DFT results

CoAl$_{7}$ (space group P$\bar{6}$m2) was studied in WC, where its density of electronic states g(E) within roughly 0.4 eV on either side of the Fermi level equals 0.488 states/eV per atom, its electron spin polarization in an energy window around E$_{F}$ equals -6.68 % and its largest local spin magnetic moment μ$_{spin}$ equals 0.437 μB. Within PBEsol, the neutral tungsten self-interstitial in tungsten monophosphide (space group P$\bar{6}$m2) (36-atom cell) is found to have a density of electronic states g(E) within roughly 0.4 eV on either side of the Fermi level of 0.436 states/eV per atom.